Q: What does transition-state theory on rev-vdW-DF2//r2SCAN+rVV10 (no better than guessing on published processes) give for the initial uptake of tricarbonyl(trimethylenemethane)ruthenium after the inhibitor acetic acid (100 Pa; a layer with a one-molecule gap in each cell wherever it stays) on clean Ru(0001) vs. amorphous HfO2 with 6.7 OH/nm² (precursor pressure of 10 Pa) (remark: this method missed its lab check on sticking probabilities; first steps on ideal surfaces, not a film's selectivity; one patch of a glass that a learned potential made; this approach missed its lab check on selectivity; uptake on HfO2 may be too high; uptake on Ru(0001) is rough)?
A: The log10 of the uptake rate ratio of Ru(0001) to HfO2 at 250 °C is -4.5 and the log10 of the uptake rate ratio of Ru(0001) to HfO2 at 350 °C is -3.9.